Simulation summary

With DFT (r2SCAN), we obtain for SrInGa2 (Pnma) a formation energy of -0.50 eV per atom.